| formula | case | method | ground-state Bader charge of Ga [e] | change in Ga Bader charge relative to the perfect crystal [e] |
|---|---|---|---|---|
| gallium nitride | O at the N position complexed with an interstitial H atom, charge 0, atom: Ga with 1 O at 1.92 Å and 3 N at 1.92 to 1.94 Å, 1.9 Å from the defect | DFT (r2SCAN) | 1.66 | 0.05 |